{"formula": "scheelite-type strontium molybdate", "xc": "r2SCAN+U", "magnetic moment [Bohr magnetons per atom]": 0.00}